First-principles data

According to LAK on r²SCAN geometries, an H atom (neighbours Ga at 1.62 Å (which has 3 O), In at 2.29 Å (5 O); nearest O at 2.75 and 2.79 Å) at an O vacancy holding two H (charge +2; as one H on metal and a hydroxyl; the missing O was bonded to 2 In and 1 Ga; nearest metals Ga at 1.8 Å, In at 2.3 Å, In at 2.4 Å, Ga at 3.2 Å and In at 3.4 Å) in low-density non-crystalline InGaZnO₄ (mass density 5.24 g/cm³) (remark: such values missed their lab check, which had only other elements; a learned potential made the glass) has a ²H quadrupole coupling constant C_Q of 0.068 MHz and an asymmetry parameter of the nuclear quadrupole interaction of 0.06.

At the PBEsol level, grain-boundary W in fcc Rh, S11 (113)[11̄0] symmetric tilt boundary (one solute atom per 0.84 nm²) (remark: only its sign in r2SCAN was checked against measurements) shows a Δ(2γ_int) per solute atom in the Rice-Wang model, solute at its most stable site on either fracture surface (negative = embrittling) of -0.07 eV.

According to r2SCAN, Ge on Re's site at the I2 stacking fault on (0001) in Re (P63/mmc) (remark: not checked against measurements; the reference site may not be converged) has an E_seg at the site nearest the fault plane, negative for binding of 0.286 eV and a minimum segregation energy among sites near the fault, negative if attractive of 0.021 eV.

At the rev-vdW-DF2//r²SCAN+rVV10 level, the reaction O-H* + O-Ru(EtCp)* → (O)2Ru* + EtCpH (later ligand exchange; following O-H* + Ru(EtCp)(dmpd) → O-Ru(EtCp)* + Hdmpd; the grafted Ru is bonded to one O and one OH of the surface; dmpd = 2,4-dimethylpentadienyl) on OH-covered a-SiO₂ with 4.1 OH nm⁻² (1.45 nm² cell) (remark: r2SCAN+rVV10 missed its lab check on barriers; a spin crossing wasn't calculated; may be largely strain; one patch of a glass that a learned potential made) shows a ΔE‡ of 0.83 eV, a barrier for the back reaction of the adsorbed products of 0.22 eV and a ΔE‡_overall, largest rise from any state to a subsequent one, desorption step included of 4.22 eV.

At the rev-vdW-DF2 level, the band of the Hf-O stretch of O bonded to C and Hf (mixed with the antisymmetric Hf-O stretch of O bonded to C and two Hf; one mode per cell) at the reacting site after the step O-H* + Hf(OMe)4 → O-Hf(OMe)3* + MeOH on hydroxylated monoclinic HfO2(-111), with 2.3 terminal OH and 2.3 bridging OH per nm² (1.3 nm² cell) (remark: not checked against measurements; the product may have lower forms) shows an IIR per cell (E ⊥ surface) of 0.4 km/mol.

At the r²SCAN+rVV10 level, RuO₄ adsorbed on the clean Cu(111) surface (coverage 1.14 per nm², intact) shows an E_def,surf of 0.26 eV, a molecular deformation energy on adsorption of 4.02 eV, an interaction term of the adsorption energy, with adsorbate and surface in their deformed geometries of -7.90 eV, a nonlocal dispersion contribution to the adsorption energy of -0.46 eV, an adsorption ΔZPE of -0.03 eV and a highest normal-mode wavenumber of the adsorbate in the harmonic approximation of 981 1/cm.

According to r²SCAN-D4/SMD//B3LYP-D4, Si–O bond cleavage in Si(OH)₃-OAl(OH)₂(H₂O) (aluminum silicate cluster model) by OH⁻ in aqueous solution (3 further explicit waters, etchant at 1 mol/L, associative path) (remark: this method missed its lab check; includes the metal's uptake of water; the metal may hold too few waters; forms with a further bridge, which can be much lower, were left out) has a Gibbs free energy of the reactant complex relative to the separated reactants at 25 °C of -81.3 kJ/mol, a ΔG_TS1 vs. isolated reactants (Si–O bond making plus 2 H transfers, T = 25 °C) of 26.0 kJ/mol, a ΔGIM relative to the sum of the isolated reactants (adduct intermediate, T = 25 °C) of -16.9 kJ/mol, a G_rel(TS2) at 25 °C (Si–O bond rupture, isolated reactants = 0) of -14.6 kJ/mol and a ΔGPC relative to isolated reactants (T = 25 °C) of -59.5 kJ/mol.

According to r2SCAN, cobalt disilicide (CoSi₂) (Fm3̄m, cubic) (fluorite-type structure, under a constant hydrostatic pressure of 4 GPa, in tension along [100], other stresses relaxed, stress and strain counted from the hydrostatic state) (remark: run without spin, though a magnetic state lies lower at the highest stress; past the first instability in r2SCAN) has a strain enthalpy at 60% tensile strain of 1136.1 meV per atom, a strain enthalpy at 62.5% tensile strain of 1207.5 meV per atom, a strain enthalpy at 65% tensile strain of 1278.4 meV per atom and a strain enthalpy at 67.5% tensile strain of 1348.4 meV per atom.

At the r²SCAN+rVV10 on rev-vdW-DF2 geometries level, an ordered monolayer of the carboxylic acid C5H10O2 (R-COOH → RCOO* + ½ H2, R = butyl) on unmodified gold (111) (4.58 molecules per nm², 1 per cell) (remark: this kind of calculation missed its lab check; such changes were mostly too negative; without the herringbone reconstruction) shows a work function change upon coating of -0.76 eV.

According to rev-vdW-DF2, star-C4 adsorbed on Ir(211) (star-C4: three bare carbon atoms around a fourth) (remark: the surface itself rearranges) has an adsorbate net charge from Bader charge analysis of -0.94 e, a ΔWF on adsorption, 1.09 nm² per adsorbate of 0.03 eV and an upper end of the adsorbate's harmonic vibrational spectrum of 1199 1/cm.

According to PBEsol, polar orthorhombic (Pca21) HfO2 with La on 6.25% of the cation sites and compensating vacancies on 1.56% of the O sites ((111) film at +1% biaxial strain, one quasi-random Hf30La2O63 cell) (remark: not checked against measurements) has an average clamped static dielectric constant of 24.6, a through-thickness static dielectric constant at fixed strain of 23.7, a ⟨ε∞⟩ of 5.10, a clamped static relative permittivity along a (long axis) of 21.7, an ε22(0), electronic plus ionic, at fixed strain of 26.4 and a static relative permittivity εr along the polar c-axis at constant strain of 25.9.

At the ωB97M-V//r²SCAN+rVV10 level, SiH2(NMe2)2 adsorbed on bare monoclinic ZrO2(-111) (coverage 0.75 per nm², intact) (remark: not checked against measurements) shows an E_ads (negative for stable adsorption) of -2.36 eV.

According to HSE06-D3//r²SCAN+rVV10, SOCl₂ on a clean silicon (100) surface, p(2×2) reconstruction with asymmetric (buckled) dimers (coverage 0.85 per nm², intact) (remark: the same calculation in r2SCAN+rVV10 missed its lab check; at best metastable, as a reacted form is lower in r2SCAN+rVV10; a bond of the surface opens) has an E_ads (negative for stable adsorption) of -2.59 eV.

According to scalar-relativistic r²SCAN, a neutral He atom interacting with a neutral Pt atom in vacuum (lowest electronic state found, positive if the Pt end is positive) has a net electric dipole at a pair distance of 1.4 Å of 0.47 D, a net electric dipole at a pair distance of 1.5 Å of 0.37 D, a net electric dipole at a pair distance of 1.6 Å of 0.28 D, a net electric dipole at a pair distance of 1.8 Å of -1.50 D, a net electric dipole at a pair distance of 2 Å of -1.13 D and a net electric dipole at a pair distance of 2.2 Å of -0.81 D.

At the r2SCAN level, CaPd₅ (P6/mmm, hexagonal) (remark: not checked against measurements) shows a ρλ along the a axis at constant λ of 12.3 ×10⁻¹⁶ Ω m², a (ρ₀λ)_c, constant mean free path of 6.69 ×10⁻¹⁶ Ω m² and a direction-averaged ρ₀λ product (constant mean free path approximation) of 9.60 ×10⁻¹⁶ Ω m².

At the HSE06 level, P at the Al position in α-alumina (R3̄c, rhombohedral) (charge +1, spin 1/2, about C3 symmetry, nucleus: Al with 6 O at 1.82 to 2.11 Å, 3.42 Å from the atom with the most spin, mean of 3 alike) (remark: this charge is never the stable one) shows an e²qQ/h of ²⁷Al of 4.80 MHz, a nuclear quadrupole coupling asymmetry η of 0.25, a net unpaired spin inside the atomic Voronoi polyhedron of 0.003 electrons, a PAW-sphere s spin population of the atom of 0.001 electrons, a site-projected net spin of p character (PAW sphere) of 0.001 electrons and a d-orbital spin population in the atom's PAW sphere of 0.001 electrons.

At the rev-vdW-DF2//r²SCAN+rVV10 level, the reaction Ni* + H(Me2amd)(g) → Ni(Me2amd)* + H* (on O) (Me2amd = N,N'-dimethylacetamidinate) at a top Ni atom (originally bonded to 5 O) on NiO (100) surface, no adsorbates (1.38 nm² cell) (remark: not checked against measurements) shows a reaction energy of the ligand uptake step of -1.21 eV.

According to CCSD(T)//ωB97X-D3(BJ), the gas-phase dissociative electron attachment e⁻ + Sn(acac) → Sn + acac⁻ (acac: acetylacetonato) (remark: not checked against measurements; an atom's spin-orbit lowering may be too small) has a 0 K thermochemical limit for the reaction of 0.79 eV.

At the ωB97M-V/C-PCM//B3LYP-D4 level, the aqueous cleavage of the Si-N bond of Si(NH2)F2-NHSiH3 (a cluster model of silicon nitride) by OH⁻ (3 further explicit waters, etchant at 1 mol/L, an alternative to the lowest path found, associative path) (remark: this method missed its lab check; ωB97M-V's Si-N barriers are far below those from measured etch rates) shows a Gibbs energy of activation at 25 °C taken as the largest increase from the reactants or any preceding minimum of 53.1 kJ/mol.

At the transition-state theory on optB88-vdW//r²SCAN+rVV10 level, the reaction Hf(MeCp)2Me(OMe) → C14H19HfO* + H* (by C-H scission; Hf(MeCp)2Me(OMe) = methoxo(methyl)bis(methylcyclopentadienyl)hafnium) at a full inhibitor layer of trimethoxy(propyl)silane (bound by Si(nPr)(OMe)3 → SiC6H15O3* + ½ H2; 1.9 per nm²), less one molecule per cell, on bare Ru(0001) slab (1.57 nm² cell, gas at 10 Pa) (remark: not checked against measurements; an unconfirmed saddle; assumes that the H is carried off; other bonds change too; with estimated vibrations) shows a lg(r_net / s⁻¹) per site, competing pathways excluded, T = 150 °C of -0.2, a lg(r_net / s⁻¹) per site, competing pathways excluded, T = 250 °C of 1.6 and a lg(r_net / s⁻¹) per site, competing pathways excluded, T = 350 °C of 0.7.

At the r2SCAN level, Be at the Si position in 4H-silicon carbide (on the hexagonal site of Si, net spin 1 μB at charge -1 and 0 μB at charge -2) shows an offset ΔQ of the potential energy curve minima for charge states -1 and -2 of 1.03 amu^½ Å and a largest shift in atomic position between the relaxed -1 and -2 charge states of 0.22 Å.

At the r²SCAN-D4//ωB97X-D3(BJ) level, the product complex of the gas-phase reaction Hf(CH3O)3Cp + HOSiH2OSiH2OH → Hf(OSiH2OSiH2OH)(CH3O)3 + CpH (singlet; path: direct proton transfer from the second OH; second reactant: a molecular model of a pair of neighbouring silanols; surface modeled: silica) (remark: not checked against measurements) shows a relative enthalpy ΔH at 298 K (isolated reactants taken as zero) of -84.3 kJ/mol.

According to RPBE//r²SCAN+rVV10, the reaction Ga(C2H5)3(g) → Ga(C2H5)2* + C2H5* (dissociative adsorption) at the two atoms of one dimer (bare As and bare As) on pristine GaAs(001) c(4×4)β (the dimer is the middle one of its block, 1.28 nm² cell) (remark: not checked against measurements) has an adsorption energy before reaction (negative if bound) of 0.40 eV and a reaction energy relative to the separated reactants of 0.13 eV.

At the HSE06 level, ZrCuSiAs (P4/nmm, tetragonal) (r2SCAN structure) shows a ρλ along the a axis at constant λ of 25.3 ×10⁻¹⁶ Ω m², a (ρ₀λ)_c, constant mean free path of 73.7 ×10⁻¹⁶ Ω m² and a resistivity-mean free path product ρλ in the constant-λ approximation (from the orientationally averaged conductivity) of 32.4 ×10⁻¹⁶ Ω m².

According to r2SCAN, a Ga atom (neighbours O at 1.81, 1.85, 1.85 and 1.92 Å; nearest metal Zn at 2.75 Å; 3.08 Å from the defect) at interstitial H (charge 0; as H on metal; nearest metals Zn at 1.8 Å, In at 2.4 Å, Ga at 2.7 Å, In at 3.0 Å and Ga at 3.1 Å) in amorphous mixed oxide of indium, gallium and zinc in the atomic proportions 10:1:1 (remark: a learned potential made the glass; this form is never the stable one in HSE06) has an integrated s spin density within the atom's PAW sphere of -0.002 electrons, a spin-up minus spin-down p occupancy of the atom's PAW sphere of -0.002 electrons and a d-orbital spin population in the atom's PAW sphere of 0.001 electrons.

According to r2SCAN, an O atom (bonded to 3 In; 3.86 Å from the defect) at interstitial H (charge -1; as H on metal; nearest metals In at 1.9 Å, In at 1.9 Å, In at 2.7 Å, In at 2.7 Å and In at 3.4 Å) in In₂O₃ in the amorphous state (remark: not checked against measurements; a learned potential made the glass; usually not the lowest form at this charge; includes a lasting rearrangement of the glass; without the cell's charged background, about 0.2 eV higher per unit of positive charge; with the core hole its sign may differ) has an initial-state ΔBE(O 1s) vs. the O mean in the defect-free film of -0.72 eV and an initial-state O 1s core-level binding energy shift relative to the same atom in the defect-free structure of 0.03 eV.

At the rev-vdW-DF2 level, SiH₃CH₃/C54-TiSi₂(111) (Si-terminated) shows an adsorption zero-point energy difference, adsorbed minus free state of 0.02 eV, an adsorbate net charge from Bader charge analysis of -0.06 e, a ΔWF on adsorption, 1.36 nm² per adsorbate of -0.37 eV and an upper end of the adsorbate's harmonic vibrational spectrum of 3024 1/cm.

According to ωB97M-V//ωB97X-D3(BJ), gaseous Ru(NH2)2 (name: diamidoruthenium) (remark: the singlet is spin-contaminated, so the true gap is probably about twice this; a ground state's spin is unsure) has a singlet energy relative to the triplet (without ZPE) of 0.22 eV.

According to B3LYP-D4/C-PCM, Zn–O cleavage by H₃PO₄(aq) in Zn(OH)(H₂O)₂–OZn(OH)(H₂O)₂ (In, Ga, Zn or Sn oxide model cluster, e.g. for IGZO or ITO) (3 further explicit waters, etchant at 1 mol/L, a path on which the metal first binds the new group) (remark: this method missed its lab check; the metal has fewer neighbors than in many solids, so may react far more easily than its film; the metal may hold too few waters; ωB97M-V's barriers on metals are below measured ones; forms with a further bridge, which can be much lower, were left out) has a Gibbs free energy increase at 25 °C between the two points that define the ωB97M-V barrier of 19.1 kJ/mol.

At the r2SCAN level, gallium oxide (Ga₂O₃) (C2/m, monoclinic) (β-gallia-type structure, axes b < c < a, β = 104°, in compression along [010], other stresses relaxed) (remark: past the first instability in r2SCAN) shows a transverse strain perpendicular to the loading direction and to [100] at 24% compressive strain of 2.5 %, a transverse strain perpendicular to the loading direction and to [100] at 26% compressive strain of 2.8 %, a transverse strain perpendicular to the loading direction and to [100] at 28% compressive strain of 3.5 % and a transverse strain perpendicular to the loading direction and to [100] at 30% compressive strain of 4.4 %.

According to r²SCAN on PBEsol geometries, C atoms dispersed at random in the lattice interstices of tungsten (W) (Im3̄m, cubic) (6.0 per 100 lattice sites) has an approximate W share of the projected DOS at the Fermi level of 99 % and an approximate C share of the projected DOS at the Fermi level of 1 %.

According to LDA, antipolar orthorhombic (Pbca) ZrO2 with Y on 12.5% of the cation sites and compensating vacancies on 3.12% of the O sites, with the dopants filling adjacent cation planes in turn, normal to the polar phase's a axis (stress-free, Zr28Y4O62 cell) (remark: not checked against measurements; the polar phase is strongly distorted) has an E − E_Pca2_1 of 0.7 meV per formula unit.